DFT-r2SCAN gives NbWO4 (P-421m) a density of states within about 0.4 eV of the Fermi energy of 0.340 states/eV per atom.
DFT-r2SCAN gives a Pb2SnSeTe2(11-20) slab (P-3m1) (4.4 Å film) an electron affinity of 3.39 eV.
PET-MAD-S 1.6+D3(BJ) (machine-learned potential) predicts that SrBa3H6N2Se12 (P-6) has an enthalpy of formation of -0.60 eV atom⁻¹.
HSE06@PBE gives an ordered Ge0.5Si0.5O2(010) slab (Cmmm) (15.3 Å film) a computed smallest direct gap of 4.063 eV.
DFT-PBEsol gives VLuSe4 (I4_1/amd) (remark: doubtful: the gap is so narrow that the bands may be inverted) an electron band mass of 0.43 m0.
DFT-PBE predicts that a molybdenum tetraboride(110) slab (Immm) (10.2 Å film) has a mean distance to the closest neighbouring atom of 1.832 Å, a film thickness (nucleus to nucleus) of 8.225 Å and a minimum nearest-neighbour distance of 1.676 Å.
DFT-PBE gives Sn2InCuO6 (R3) a cell volume per atom of 13.0 Å³/atom.
MACE-MPA-0 (machine-learned potential) gives the (110) facet of vacancy-ordered double perovskite cesium hexachloroplumbate(IV) (7.7 Å film) a specific surface energy of 0.06 J/m^2.
DFT-PBEsol gives a film with its surfaces parallel to the (0001) planes of Co2Fe (about 12 Å thick ({111} on the underlying cubic axes)) a density of states within about 0.2 eV of the Fermi energy of 1.271 states/eV per atom, a near-EF spin polarization of -71.39 % and a largest atomic spin magnetic moment of 2.538 μB.
r2SCAN+rVV10 gives a rutile-type ruthenium dioxide(001) slab (7.7 Å film) a computed VBM–CBM gap of 0.00 eV. Experiment gives bulk RuO2 (rutile, P42/mnm) a band gap of 0 eV (metallic, no gap).
DFT-r2SCAN gives a scheelite-type NaO4I(001) slab (5.7 Å film) a specific surface energy of 0.25 J/m^2.
r2SCAN0 gives a silicon dopant on a gallium site (site 4 of 4) in ordered GaTe0.25Se0.75 (P3m1) (25% Si) (remark: doubtful: the step to a band edge, which was taken from another method's bands, may not hold here) a computed ε(lowest unoccupied) − ε(highest occupied) of 0.000 eV.
WC gives the (110) surface of Li4SrN2 (I41/amd) (5.4 Å film) a specific surface energy of 1.32 J/m^2.
DFT (LDA) predicts that a 2D form of Janus SnSSe (P3m1) (2 layers) (remark: doubtful) has an ionization energy of 6.49 eV.
DFT-r2SCAN predicts that a CSi3(11-20) slab (R3m) (9.9 Å film) has a vacuum work function of 4.85 eV.
WC predicts that a Zr2CN(11-20) slab (R-3m) (9.9 Å film) has a computed VBM–CBM gap of 0.00 eV.